Computed values

We ran PBEsol on BaSrPdZn in R3m (on the lattice of BaSrPdAl) and found that its density of states within about 0.2 eV of the Fermi level is 0.697 states/eV per atom, its Drude plasma energy (mean over directions) is 2.632 eV, its Drude plasma energy (in the basal plane) is 2.585 eV, its Drude plasma energy (along c) is 2.725 eV, its resistivity times mean free path, ρλ (mean over directions) is 35.88 10⁻¹⁶ Ω m² and its resistivity times mean free path, ρλ (in the basal plane) is 37.43 10⁻¹⁶ Ω m².
When K2 O6 Ru1 Ta1 in Fm3̄m is calculated with LDA, the density of states within about 0.2 eV of the Fermi level is 0.547 states/eV per atom and the largest spin moment on one atom is 0.000 μB.
When RuPdCaGe$_{2}$ in I-4m2, #119 is calculated with r²SCAN, the density of states within about 0.2 eV of the Fermi level is 0.320 states/eV per atom.
When Ti4N in Pm-3m is calculated with r2SCAN+SOC, the density of states within about 0.2 eV of the Fermi level is 0.923 states/eV per atom.